an isolated pair of neutral S and Hg atoms, lowest electronic state found, head-on collision, by centre-of-mass energy / scalar-relativistic MP2 (remark: not checked against measurements) / distance of closest approach (at 1 eV) 1.886 Å / distance of closest approach (at 3 eV) 1.764 Å / distance of closest approach (at 10 eV) 1.567 Å / distance of closest approach (at 30 eV) 1.341 Å / distance of closest approach (at 100 eV) 1.073 Å / distance of closest approach (at 300 eV) 0.843 Å
V + Ga system (two neutral atoms in free space), lowest-energy electronic solution found, head-on encounter, energy as E$_{CM}$ / scalar-relativistic MP2 (remark: not checked against measurements; far from CCSD(T), as second order isn't enough) / distance of closest approach (at 3 eV) 1.741 Å
an isolated pair of neutral O and F atoms, lowest electronic state found, head-on collision, by centre-of-mass energy / scalar-relativistic Hartree-Fock (remark: not checked against measurements) / distance of closest approach (at 3 eV) 1.073 Å / distance of closest approach (at 10 eV) 0.927 Å / distance of closest approach (at 100 eV) 0.594 Å / distance of closest approach (at 300 eV) 0.4321 Å / distance of closest approach (at 1000 eV) 0.2655 Å / distance of closest approach (at 3000 eV) 0.1466 Å
Co + Y system (two neutral atoms in free space), lowest-energy electronic solution found, head-on encounter, energy as E$_{CM}$ / scalar-relativistic CCSD(T) (remark: not checked against measurements) / distance of closest approach (at 100 eV) 0.996 Å / distance of closest approach (at 300 eV) 0.796 Å / distance of closest approach (at 1000 eV) 0.592 Å / distance of closest approach (at 3000 eV) 0.4113 Å